Computed values

r2SCAN+D3(BJ) run on HfPt3Se4Te4 (space group P3m1) finished: ΔHf = -0.57 eV/atom
DFT (PBEsol) run on MnSn2(101) surface (space group I4/mcm), thickness t = 10.3 Å finished: mean NN distance = 2.672 Å, slab thickness d between the centres of the outermost atoms = 8.969 Å, minimum atomic pair distance r_min = 2.627 Å